Formula & Symmetry & Method & Remark & Result \\
\hline
Ca4Ag2AuIn & R-3m & DFT (r2SCAN) & metallic, and in good metals electrons carry most of the heat & bulk/shear modulus ratio 2.00; longitudinal speed of sound 3.62 km s⁻¹; speed of sound (transverse waves) 1.98 km s⁻¹; average sound velocity 2.21 km s⁻¹; Debye temperature 224 K; κL,min 0.49 W/(m·K) \\
V2FeGa & F-43m & DFT (r2SCAN) & - & real part of the dielectric constant at a wavelength of 633 nm 6.9; ε″(633 nm) 28 \\
intermetallic YMg₂Pd₄Zn & R-3m & DFT (r2SCAN) & - & ρ × λ (worst axis) 14.0 ×10⁻¹⁶ Ω m² \\
Sc2Zr5In & Amm2 & DFT (r2SCAN) & - & real part of the dielectric constant at a wavelength of 633 nm -3.2; ε″(633 nm) 20 \\
Y3Ir2Si3 & Cmcm & DFT (r2SCAN) & - & density of states at the Fermi level 0.46 per eV per atom \\
La2Pd3As & Fmmm & DFT (r2SCAN) & - & interband ε2 at 0.5 eV 41; interband ε2 at 0.75 eV 29; interband ε2 at 1 eV 25; interband ε2 at 1.25 eV 27; interband ε2 at 1.5 eV 21; interband ε2 at 2 eV 16 \\
Bi₂Ag₂SeS₃ & Imm2 & DFT (r2SCAN) & - & heat of formation -0.27 eV atom⁻¹ \\
intermetallic PdAu₄Zn₃ & I4/mmm & DFT (r2SCAN) & - & density of states at the Fermi level 0.25 per eV per atom \\
intermetallic Sc₃Ni₂In₄ & P-6 & DFT (r2SCAN) & - & elastic shear modulus 56.2 GPa; Young's modulus E 140 GPa; Poisson's ratio 0.25; mass per unit volume 6.84 g/cm³; K 91.5 GPa; universal elastic anisotropy index 0.48 \\
intermetallic Nb₆MnAl₂ & P-62m & DFT (r2SCAN) & - & bare intraband plasma frequency ħω_p 3.75 eV; unscreened plasma energy (minimum over polarisation directions) 2.33 eV; lowest plasmon frequency 19.36 eV; fraction of incident sunlight absorbed by an opaque specimen 40 %; daylight transmission at 10 nm thickness 17 %; width of the hyperbolic frequency range 0.00 eV \\
intermetallic Y₃Ru₄Al₁₂ & P6₃/mmc & DFT (r2SCAN) & - & density of states at the Fermi level 0.39 per eV per atom \\
thallium iridium fluoride Tl₂IrF₆ & I4/mmm & DFT (r2SCAN) & - & E_above_hull 13 meV atom⁻¹; cohesive energy 3.73 eV atom⁻¹; mass per unit volume 7.54 g/cm³; spin-orbit-corrected formation energy per atom -1.860 eV atom⁻¹ \\